DFT results

Task: estimate the RPBE result for interstitial N at the coincidence interface of Al-terminated θ-CuAl2(001) with Ti(0001) (one solute atom per 1.08 nm², matched at 3:15 surface cells, rotated by 15°, Ti strained by 0.1% and -3.6%) (remark: the same calculation in r2SCAN missed its lab check; an idealized interface, with no sites tried inside the Ti; the partner has distorted; the interface was relaxed in a higher electronic state; the conductor would break within itself first).
Answer: Rice-Wang change in work of separation per solute atom, solute on the Ti fracture surface (negative if embrittling) -0.22 eV

Task: estimate the LDA + Kubo-Greenwood on PBEsol geometries result for randomly placed Au vacancies in AuAl2 [Fm-3m] (5.8 per 100 lattice sites, or 17% of the Au sites, atoms at rest, averaged over directions) (remark: not checked against measurements; spin-orbit coupling, which is left out, would probably raise it; many defects may have changed form on relaxing).
Answer: residual electrical resistivity 24.8 micro-ohm cm and specific residual resistivity of the defects ρ0/c 4.3 μΩ cm per % of sites

Q: What does scalar-relativistic MP2 give for the Si–Mo pair (neutral atoms, isolated) (lowest electronic state found, spin-unrestricted) (remark: less sure, as one determinant describes the pair poorly; unlike r2SCAN's)?
A: The number of unpaired electrons (nα − nβ) at r = 1.3 Å is 0.00.

Q: What does r2SCAN+rVV10 give for the ligand transfer F* + SiCl4 → Cl* + SiFCl3, which hands Cl to a top Al atom (originally bonded to 5 F) on α-AlF3(01-12) at its fivefold site (1.92 nm² cell) (remark: the ligand ends on another atom)?
A: The Cl-Al distance in the product between the atoms that were meant to bond is 3.82 Å.

Task: estimate the r2SCAN result for the Σ51(117) symmetric tilt grain boundary with a [1-10] rotation axis in fcc Ir (remark: not checked against measurements).
Answer: W_sep 4.74 J m⁻²

Q: What does HISS give for an O vacancy near the interface of amorphous ZrO2 on amorphous SiO2 (0.3 Å into the amorphous ZrO2 from interface 1, at a site bonded to 1 Si + 1 Zr, Fermi level at the VBM of amorphous ZrO2, against O2 molecules) (remark: one site in one model; not checked against measurements)?
A: The formation energy for a defect charge of +1 is 2.76 eV and the formation energy for a defect charge of 0 is 5.82 eV.

Task: estimate the scalar-relativistic r2SCAN result for the He–Mg pair (neutral atoms, isolated) (lowest electronic state found, spin-unrestricted).
Answer: expectation value of the total spin-squared operator S² at r = 3.25 Å 0.00

Q: What does rev-vdW-DF2 give for the adsorbed acetylacetonato complex CoO(acac) on Co(0001) (acac: acetylacetonate)?
A: The nearest-neighbour distance from adsorbate Co to surface Co is 2.29 Å, the d(O_ads–Co_surf), shortest is 1.90 Å, the d_max(C-C) within the adsorbate is 1.51 Å, the largest Co-O bond length inside the adsorbate is 1.93 Å and the largest C-O bond length inside the adsorbate is 1.31 Å.

Task: estimate the r2SCAN result for an O atom (bonded to 1 Ga and 2 Zn; 2.85 Å from the defect) at an O vacancy holding one H (charge +1; as H on metal; the missing O was bonded to 2 Ga and 1 Zn; nearest metals Ga at 1.8 Å, Zn at 2.0 Å, Ga at 2.8 Å, In at 2.9 Å and In at 3.4 Å) in amorphous InGaZnO4 (remark: such values missed their lab check; a learned potential made the glass; includes a lasting rearrangement of the glass; the sign means little, as η is near 1).
Answer: ¹⁷O quadrupole coupling constant (C_Q) 3.16 MHz and asymmetry ηQ of the quadrupole coupling tensor 0.96

Q: What does a collision-limit estimate on PBE0-D3(BJ) give for the gas-phase reaction MoF5(NEtMe) → MoF5 + NEtMe (remark: not checked against measurements)?
A: The log10 of an upper bound on the high-pressure rate constant in s⁻¹ at 200 °C is -1.0, the log10 of an upper bound on the high-pressure rate constant in s⁻¹ at 300 °C is 2.6 and the log10 of an upper bound on the high-pressure rate constant in s⁻¹ at 400 °C is 5.2.

Q: What does r2SCAN-D4/SMD//B3LYP-D4 give for the SiH2(SiH3)-SiH3 + ClO⁻ reaction in water (Si–Si bond oxidation, silicon cluster model) (3 further explicit waters, etchant at 1 mol/L, multistep oxidation) (remark: this method missed its lab check)?
A: The activation free energy at 25 °C (largest rise from the reactants or any earlier minimum) is 52.8 kJ mol⁻¹ and the base-10 logarithm of the per-bond Eyring rate in s⁻¹ at 25 °C and an etchant concentration of 1 mol L⁻¹ is 3.5.

Task: estimate the r2SCAN+rVV10 result for the band of the twist of CH2 bonded to C and N (3 modes per cell) at the reacting site after the step Si-H* + Hf(NEtMe)4 → Si-Hf(NEtMe)3* + HNEtMe on H-passivated Si(100)-2×1 surface made up of H–Si–Si–H dimers (1.2 nm² cell) (remark: the product may have lower forms).
Answer: fraction of the band's vibrational character from the assigned motion 57 %

Q: What does r2SCAN+rVV10 give for polar orthorhombic (Pca21) Hf0.5Zr0.5O2 with Ga on 6.25% of the cation sites and compensating vacancies on 1.56% of the O sites ((001) film at 0% biaxial strain, one quasi-random Hf15Zr15Ga2O63 cell, uniform polarization reversal through the tetragonal structure)?
A: The volume per cation at the transition state is 33.44 Å³ and the computed energy band gap (at the transition state) is 4.0 eV.

Q: What does r2SCAN give for Al substituting for Ir at the metastable form of the coincidence interface of IrAl(110) with O-terminated α-quartz SiO2(0001) (one antisite atom per 1.27 nm², matched at 10:6 surface cells, rotated by 0°, SiO2 strained by 1.4% and -0.6%) (remark: not checked against measurements; an idealized interface, with no sites tried inside the SiO2; the partner has distorted; the clean interface may be only metastable; the host has moments that may be an artifact)?
A: The segregation energy at the most stable site, relative to a substitutional site in bulk IrAl (negative = favorable segregation) is -5.53 eV.

Q: What does DD-PBE0 on HSE06 geometries give for a pair made of substitutional nitrogen on the oxygen site and an oxygen vacancy in HZO [Pc] (polar orthorhombic phase, Hf and Zr in alternate (001) planes, charge 0, spin 1/2, on the O site with 1 Hf and 2 Zr at a mean 2.11 Å and the O site with 2 Hf and 2 Zr at a mean 2.19 Å, about C1 symmetry, nucleus: N with 2 Zr at 2.07 to 2.23 Å and 2 Hf at 2.13 to 2.15 Å, part of the defect, 4.47 Å from the atom with the most spin)?
A: The isotropic part of the nitrogen-14 hyperfine tensor is 3.13 MHz, the b(¹⁴N) in A∥ = a + 2b is 1.80 MHz and the Voronoi spin population of the atom is 0.059 electrons.

Task: estimate the rev-vdW-DF2//r2SCAN+rVV10 result for the etch reaction TiO2(s) + 4 CH3OH(g) → Ti(OCH3)4(g) + 2 H2O(g) of TiO2 (bulk) [I41/amd] (remark: only r2SCAN+rVV10 has a lab check's verdict).
Answer: overall reaction energy per removed atom 0.61 eV

Q: What does RPBE//r2SCAN+rVV10 give for the reaction BuCCH → C6H9* + H* (by C-H scission, with the H going to the surface's N; BuCCH = 1-hexyne) on bare TiN(100) slab (1.16 nm² cell) (remark: not checked against measurements)?
A: The adsorbed-product state energy with respect to the isolated reactants is 0.94 eV.

Q: What does harmonic transition-state theory on rev-vdW-DF2 give for Al(CH3)2Cl2(ads) → Al(CH3)Cl2(ads) + CH3(ads) on mixed-terminated (Al/Co) CoAl(110) (remark: this method missed its lab check on barriers; a bond is so stretched that an adsorbate may be little more than its pieces; a pose with a barely broken bond is lower; the barrier may be too low, as DFT didn't follow the whole path; no saddle, as the path falls straight to the products)?
A: The log10 k_fwd (s⁻¹) at 200 °C is 9.9, the log10 k_fwd (s⁻¹) at 300 °C is 10.1 and the log10 k_fwd (s⁻¹) at 400 °C is 10.3.

Task: estimate the r2SCAN result for migration of the nitrogen interstitial in molybdenum [Im-3m] (at the highest saddle for diffusion in three dimensions, N next to 4 Mo).
Answer: energy ħω of the lower of the two N modes transverse to the diffusion path (frozen lattice) 80 meV and upper local-mode energy ħω_⊥ of nitrogen transverse to the path (frozen host) 80 meV

Q: What does rev-vdW-DF2 with HSE06 band edges give for substitutional aluminum on the indium site in zincblende indium arsenide (with the pure elements as reservoirs) (remark: not checked against measurements)?
A: The defect formation energy at mid-gap is -0.66 eV and the favored charge state for the Fermi level at the gap center is 0.00 e.

Q: What does LDA on r2SCAN+rVV10 geometries give for an unsupported (001) nanosheet comprising 4 cationic layers of orthorhombic Pca21-HfO2 (polar axis c, with 2 × (O replaced by 2 F) on each face per 26 Å² cell, faces named by its polarization as cut) (remark: not checked against measurements; the film left that phase as it relaxed, and what it became depends on the search; rough, as the bare film leaves this phase)?
A: The total-energy change per oxygen atom of the bare film replaced by 2 F, with uptake of HF and release of H2O (exothermic if negative) is -2.919 eV.

Task: estimate the r2SCAN+rVV10//rev-vdW-DF2 result for Mo(NH)Cl3* rearrangement to Mo(HCl)NCl2* over Mo/N-terminated β-Mo2N(001) (remark: this method puts whole depositions too far uphill; the program warned about an electronic state; a bond is so stretched that an adsorbate may be little more than its pieces).
Answer: reaction energy with each species adsorbed separately 2.15 eV

Task: estimate the r2SCAN result for interstitial C in zinc-blende SiGe [F-43m] (an ordered alloy, charge 0, C2v symmetry, local vibrational mode: the 3rd highest of 3, mostly of atoms other than the defect's C).
Answer: squared amplitude of the normalised mass-weighted eigenvector on a Si atom 1.79 Å from the defect C, larger of 2 such values 0.44, lower of the kinetic energy distribution (KED) fractions for the 2 silicon atoms 1.79 Å from the defect's carbon 0.44 and squared amplitude of the normalized mass-weighted eigenvector on a Ge atom 1.84 Å from the defect C 0.07

Task: estimate the PBE0-D3(BJ)/SMD//B3LYP-D4 result for the aqueous cleavage of the Si-O bond of Si(OSiH3)2(OH)-OSiH3 (a cluster model of SiO2) by NH2OH (by its O) (3 further explicit waters, etchant at 1 mol/L, associative path) (remark: this method missed its lab check).
Answer: G(reactant complex) − G(separated reactants) at 25 °C 17.6 kJ mol⁻¹, activation free energy from the separated reactants to the first transition state (Si–O bond formation) at 25 °C 43.9 kJ mol⁻¹, Gibbs free energy of the first intermediate (adduct) relative to the separated reactants at 25 °C 34.3 kJ mol⁻¹, Gibbs free energy of the second intermediate (adduct) relative to the separated reactants at 25 °C 89.9 kJ mol⁻¹ and product-complex free energy at 25 °C, referenced to the free reactants 43.1 kJ mol⁻¹